DFT results

CoSi2, open step along [11-2] on the (111) surface, fluorite structure, unreconstructed, terrace ending in a whole Si-Co-Si layer, one layer high, from the vicinal (132) surface with terraces 7.5 Å wide, second lowest-energy edge termination in PBEsol at midway chemical potentials, whose least coordinated atom is Si with 5 neighbours, stoichiometric, mean over the Si atoms with 7 neighbours within 2.76 Å / GGA-PBEsol / outward relaxation perpendicular to the vicinal surface relative to the bulk-terminated position: -0.04 Å / mean signed deviation of bond lengths from their bulk values: -1.0 %
NiAl (Pm-3m, No. 221), step along [010] on the Al-terminated (100) surface, single-height step on vicinal (201) with 5.7 Å wide terraces, no reconstruction, PBEsol lowest-energy edge at midpoint chemical potentials, minimum coordination number 8 at Al, Al-deficient by 0.5 atoms per repeat unit with respect to the bulk and terraces, at the Ni site with coordination number 13 within 2.98 Å / GGA-PBEsol / outward relaxation perpendicular to the vicinal surface relative to the bulk-terminated position: 0.06 Å / mean signed deviation of bond lengths from their bulk values: 0.2 % / mean energy of the filled d states (EF set to zero): -2.36 eV
RuAl (Pm-3m, No. 221), step along [010] on the Al-terminated (100) surface, vicinal (301), terrace width = 8.9 Å, step height = 1 layer, unreconstructed, minimum-energy edge termination (PBEsol, midpoint μ), CN_min = 6 (Al), Al excess vs bulk + terraces = 0.5 atoms/period, site: Al with CN = 6, r_cut = 3.09 Å / GGA-PBEsol / outward relaxation perpendicular to the vicinal surface relative to the bulk-terminated position: -0.12 Å / mean signed deviation of bond lengths from their bulk values: -2.0 %
Cu (Fm-3m), (110) surface, 16.4 Å slab, relaxed in the 1×1 cell, cut between atomic planes 1.26 Å apart, for the Cu atom 1.14 Å below the outermost atom / r²SCAN / out-of-plane displacement Δz from the bulk site (positive outward): 0.03 Å / displacement parallel to the surface from the ideal bulk site: 0.00 Å / Bader charge: -0.02 e / nearest-neighbor Cu-Cu distance: 2.465 Å
Mo (Im-3m, No. 229), step edge parallel to [010] between (100) terraces, mean for Mo atoms coordinated by 13 atoms within 3.25 Å, non-reconstructed (501) vicinal with single-height steps separating terraces of width 7.8 Å / GGA-PBEsol / outward relaxation perpendicular to the vicinal surface relative to the bulk-terminated position: 0.04 Å / mean signed deviation of bond lengths from their bulk values: -0.6 % / mean energy of the filled d states (EF set to zero): -2.83 eV
Al (Fm-3m, No. 225), non-close-packed step running along [11-2] on the (111) surface, vicinal (354), 11.4 Å terraces, step height 1 ML, no reconstruction, Al site with CN = 6 for r_cut = 3.41 Å / GGA-PBEsol / outward relaxation perpendicular to the vicinal surface relative to the bulk-terminated position: -0.10 Å / mean signed deviation of bond lengths from their bulk values: -2.5 %
Al3Sc, A step (close-packed, with a square microfacet) on the (111) surface, L12 structure, unreconstructed, one layer high, from the vicinal (112) surface with terraces 6.7 Å wide, second lowest-energy edge termination in PBEsol at midway chemical potentials, whose least coordinated atom is Al with 7 neighbours, with 0.33 fewer Sc atoms per period than the crystal and its terraces would have, for the Sc atom with 9 neighbours within 3.46 Å / GGA-PBEsol / outward relaxation perpendicular to the vicinal surface relative to the bulk-terminated position: -0.04 Å / mean signed deviation of bond lengths from their bulk values: -1.3 % / mean energy of the filled d states (EF set to zero): -1.51 eV
WSi2, step edge parallel to [3-31] between (110) terraces, C11b structure, unreconstructed, one layer high, from the vicinal (4 3 -3) surface with terraces 7.9 Å wide, mean over the Si atoms with 6 neighbours within 3.13 Å / GGA-PBEsol / outward relaxation perpendicular to the vicinal surface relative to the bulk-terminated position: -0.05 Å / mean signed deviation of bond lengths from their bulk values: -0.7 %